First-principles data

When Ti$_2$TaVC$_4$ (titanium tantalum vanadium carbide) in P2/m, no. 10 is calculated with r2SCAN meta-GGA, the N(E$_F$) including spin-orbit coupling is 0.35 per eV per atom and the E$_{coh}$ (SOC) is 7.30 eV/atom.

We ran r2SCAN meta-GGA on the Sc-Co-Zn compound Sc$_3$Co$_2$Zn in P4/mmm, no. 123 and found that its fractional change in magnetic moment per fractional change in volume is 1.53 and its inverse volume compressibility is 90.4 GPa.

When the Y-Pd-Pt-Al compound YPdPtAl in P-6m2, no. 187 is calculated with r2SCAN meta-GGA, the mean Bader basin volume V$_{Bader}$ of Y is 14.7 Å^3, the mean Bader basin volume V$_{Bader}$ of Pd is 23.5 Å^3, the mean Bader basin volume V$_{Bader}$ of Pt is 28.0 Å^3 and the mean Bader basin volume V$_{Bader}$ of Al is 8.6 Å^3.

When Ca$_2$MnScO$_6$ (calcium manganese scandium oxide) in P2$_1$/c, no. 14 is calculated with r2SCAN+U, the Fermi-level density of states is 0.76 per eV per atom.

When the La-Y-Au compound LaY$_2$Au$_3$ in P4/mmm, no. 123 is calculated with r2SCAN meta-GGA, the ε$_2$ at 0.5 eV excluding the intraband (Drude) term is 66, the ε$_2$ at 0.75 eV excluding the intraband (Drude) term is 47, the ε$_2$ at 1 eV excluding the intraband (Drude) term is 34, the ε$_2$ at 1.25 eV excluding the intraband (Drude) term is 17, the ε$_2$ at 1.5 eV excluding the intraband (Drude) term is 11 and the ε$_2$ at 2 eV excluding the intraband (Drude) term is 10.

We ran r2SCAN meta-GGA on the Ta-V-Pd compound TaV$_2$Pd$_8$ in C2/m, no. 12 and found that its net magnetic moment μ is 0.00 μ_B/atom.

We ran r2SCAN meta-GGA on CrMn2InN in P4/mmm and found that its Mn NQCC (absolute value) is 42.5 MHz, its highest nuclear quadrupole resonance frequency of manganese is 12.4 MHz, its zz component of the In electric-field-gradient tensor in its principal axis system is 5.94 ×10²¹ V/m², its η$_Q$(In) is 0.00, its In NQCC (absolute value) is 111 MHz and its highest nuclear quadrupole resonance frequency of indium is 18.5 MHz.

We ran r2SCAN+rVV10 on C11H11NO6 in P-1 and found that its energy above hull (E$_{hull}$) is 160 meV per atom, its E$_{coh}$ is 5.07 eV/atom and its density ρ is 1.62 g/cc.

When the Hf-Ni-Sn compound Hf$_5$NiSn$_3$ in P6$_3$/mcm, no. 193 is calculated with r2SCAN meta-GGA, the plasma energy is 2.96 eV, the rms Fermi velocity ⟨v_F²⟩^(1/2) is 2.91 ×10⁵ m/s, the resistivity–mean free path product (ρλ) is 17.8 ×10⁻¹⁶ Ω m², the min. plasma freq. is 2.16 eV, the ħω_p (max) is 4.12 eV and the electrical resistivity times electron mean free path (ρ·λ) for transport along the best axis is 10.2 ×10⁻¹⁶ Ω m².

When TlMnF$_4$ (thallium manganese fluoride) in C2/c, no. 15 is calculated with r2SCAN+U, the zz component of the Tl electric-field-gradient tensor in its principal axis system is -4.14 ×10²¹ V/m², the η$_Q$(Tl) is 0.99, the zz component of the Mn electric-field-gradient tensor in its principal axis system is -2.73 ×10²¹ V/m², the η$_Q$(Mn) is 0.31, the Mn NQCC (absolute value) is 21.8 MHz and the highest nuclear quadrupole resonance frequency of manganese is 6.42 MHz.

We ran r2SCAN shifted to the HSE06 gap on RbLiThO3 in Cmcm and found that its RI at 589 nm (along a) is 1.87, its b-axis refractive index at 589 nm is 1.75 and its refractive index n$_c$ at 589 nm is 1.81.

We ran r2SCAN meta-GGA on Ba$_3$GeO$_5$ in I4/mcm, no. 140 and found that its zz component of the Ge electric-field-gradient tensor in its principal axis system is -2.49 ×10²¹ V/m², its η$_Q$(Ge) is 0.00, its Ge NQCC (absolute value) is 11.8 MHz and its highest nuclear quadrupole resonance frequency of germanium is 1.97 MHz.

When C$_5$H$_8$N$_{10}$ in P2$_1$, no. 4 is calculated with r2SCAN+rVV10, the K/G is 3.00, the speed of sound (longitudinal) is 3.89 km s⁻¹, the shear sound velocity is 1.87 km s⁻¹, the mean sound speed is 2.10 km s⁻¹, the T$_{Debye}$ is 292 K and the minimum lattice thermal conductivity is 0.93 W m-1 K-1.

When the Ca-Cu-Zn compound CaCu$_2$Zn$_5$ in Immm, no. 71 is calculated with r2SCAN meta-GGA, the ε$_2$ at 0.5 eV excluding the intraband (Drude) term is 126, the ε$_2$ at 0.75 eV excluding the intraband (Drude) term is 69, the ε$_2$ at 1 eV excluding the intraband (Drude) term is 48, the ε$_2$ at 1.25 eV excluding the intraband (Drude) term is 31, the ε$_2$ at 1.5 eV excluding the intraband (Drude) term is 19 and the ε$_2$ at 2 eV excluding the intraband (Drude) term is 9.9.

We ran r2SCAN shifted to the HSE06 gap on K2Cu2ThS4 in C2/m and found that its calculated onset energy in excess of the band gap E$_g$ is 0.47 eV, its direct-transition absorption onset at α = 10 × 10⁴ cm⁻¹ is 3.47 eV, its α at 589 nm (direct transitions only) is 0.24 per μm and its ideal solar cell efficiency for a 0.5 μm thick absorber with direct absorption only is 11.6 %.

When Na$_2$Li$_3$IrO$_6$ (sodium lithium iridium oxide) in C2/m, no. 12 is calculated with r2SCAN meta-GGA, the avg. Bader charge (Na) is 0.86 e, the avg. Bader charge (Li) is 0.91 e, the avg. Bader charge (Ir) is 2.37 e and the avg. Bader charge (O) is -1.14 e.

When Ca$_2$FeNbO$_6$ (calcium iron niobium oxide) in P2$_1$/c, no. 14 is calculated with r2SCAN+U shifted to the HSE06 gap, the refractive index n (λ → ∞) is 2.17, the clamped-ion dielectric permittivity ε(∞) is 4.69, the real part of the complex refractive index at 589 nm is 2.25, the long-wavelength refractive-index anisotropy is 0.013, the Δn at 589 nm is 0.015 and the Abbe number V$_d$ is 19.

When WP (tungsten phosphide) in P-6m2, no. 187 is calculated with r2SCAN meta-GGA, the free-carrier plasma energy without interband screening is 6.00 eV, the smallest principal Drude plasma energy ħω_p is 5.61 eV, the lowest plasmon excitation energy is 1.32 eV, the interband absorption onset energy is 1.27 eV, the width of the transparent region above the plasmon frequency is 0.00 eV and the solar-weighted absorptance of an optically thick sample is 49 %.

We ran r2SCAN+rVV10 on CuZrTe2 in P21/m and found that its avg. Bader charge (Cu) is 0.14 e, its avg. Bader charge (Zr) is 1.55 e and its avg. Bader charge (Te) is -0.85 e.

We ran r2SCAN meta-GGA on La$_2$Au$_3$SnGe$_4$ (lanthanum gold tin germanide) in P-4m2, no. 115 and found that its Fermi-level density of states is 0.38 per eV per atom.

We ran r2SCAN meta-GGA on K$_3$TlF$_6$ (potassium thallium fluoride) in P2$_1$/c, no. 14 and found that its mean Bader basin volume V$_{Bader}$ of K is 19.9 Å^3, its mean Bader basin volume V$_{Bader}$ of Tl is 15.1 Å^3 and its mean Bader basin volume V$_{Bader}$ of F is 17.9 Å^3.

We ran r2SCAN meta-GGA on the Zr-Ir-Ga compound Zr$_2$IrGa$_3$ in Cm, no. 8 and found that its E$_f$ is -0.73 eV/atom.

We ran r2SCAN meta-GGA on Y$_7$AgS$_5$ (yttrium silver sulfide) in Cmcm, no. 63 and found that its plasma energy is 2.91 eV, its rms Fermi velocity ⟨v_F²⟩^(1/2) is 3.78 ×10⁵ m/s, its resistivity–mean free path product (ρλ) is 23.5 ×10⁻¹⁶ Ω m², its min. plasma freq. is 2.32 eV, its ħω_p (max) is 3.44 eV and its electrical resistivity times electron mean free path (ρ·λ) for transport along the best axis is 17.3 ×10⁻¹⁶ Ω m².

When CsLaTe$_2$ (cesium lanthanum telluride) in R-3m, no. 166 is calculated with r2SCAN+rVV10, the zz component of the Cs electric-field-gradient tensor in its principal axis system is -8.03 ×10²¹ V/m², the η$_Q$(Cs) is 0.00, the Cs NQCC (absolute value) is 0.666 MHz, the highest nuclear quadrupole resonance frequency of cesium is 0.143 MHz, the zz component of the La electric-field-gradient tensor in its principal axis system is 2.14 ×10²¹ V/m² and the η$_Q$(La) is 0.00.